Q: What does HSE12 give for a 2D slab of PbClI (space group P3m1) (2 layers)?
A: The calculated band gap is 3.9 eV.